DFT results

crystal; system; method; remark; ¹⁷O NMR quadrupolar coupling parameter C_Q [MHz]
amorphous InGaZnO4 (cooled at 270 K/ps); "O atom (bonded to 2 In and 1 Ga; 2.80 Å from the defect) at an O vacancy holding one H (charge -1; as H on metal; the missing O was bonded to 2 In and 1 Ga; nearest metals In at 1.8 Å, Ga at 2.1 Å, In at 2.4 Å, In at 3.5 Å and Ga at 3.5 Å)"; LAK on r2SCAN geometries; "such values missed their lab check; a learned potential made the glass; it may ionize in a larger cell; metals trap two of the electrons, and in HSE06 such forms are almost never as stable as charge +1"; 5.46